| formula | symmetry | system | functional | average volume per atom [Å^3/atom] |
|---|---|---|---|---|
| Hg4S3Te | I-42m | +2.4% equibiaxial strain in (001) | PET-MAD-S 1.6 (machine-learned potential) | 29 |
| NiZr6Te2 | P-62m | -0.8% equibiaxial strain in (10-10) | SevenNet-l3i5 (machine-learned potential) | 21 |